Computed values

| formula | symmetry | system | functional | remark | result |
|---|---|---|---|---|---|
| cubic Zr3Sn | Pm-3m | As atom occupying a Sn lattice site, 1 out of 8 | PBEsol | - | density of states within about 0.4 eV of the Fermi level 1.137 states/eV per atom |
| hexagonal Ti3Ir2NiAl3 | P-62m | neutral Al-on-Ti antisite defect, supercell size: 27 atoms | PBEsol | doubtful: the average over energy may be far from the value at the Fermi level itself, and can even change the other way | density of states within about 0.4 eV of the Fermi level 0.499 states/eV per atom |
| tetragonal Fr2CuF5 | P4/mmm | neutral vacant F site (5-fold site), supercell size: 32 atoms | PBEsol | doubtful: the cell isn't fully relaxed | density of states within about 0.4 eV of the Fermi level 0.272 states/eV per atom; spin polarisation near the Fermi level 51.97 %; net spin moment of the cell 3.002 μB; largest spin moment on one atom 0.825 μB |
| hexagonal InSn | P-6m2 | - | LDA | doubtful | density of states within about 0.4 eV of the Fermi level 0.500 states/eV per atom |
| La6Ru2Zn | C2/m | Al substituting for Zn, 1 in 4 | r²SCAN | - | density of states within about 0.4 eV of the Fermi level 0.949 states/eV per atom |
| tetragonal V5Se4 | I4/m | Rh atom occupying a vanadium lattice site (12-fold site), 1 out of 15 | r²SCAN | - | density of states within about 0.4 eV of the Fermi level 0.814 states/eV per atom |
| tetragonal Ti3IrO | I4/mcm | neutral vacant Ti site (14-fold site), supercell size: 30 atoms | r2SCAN+D3(BJ)-ATM | - | density of states within about 0.4 eV of the Fermi level 0.670 states/eV per atom |
| Ti2Mo2AlC3 | P3m1 | N substituting for C (site 6 of 6), 5.56% N | r²SCAN | - | density of states within about 0.4 eV of the Fermi level 0.419 states/eV per atom |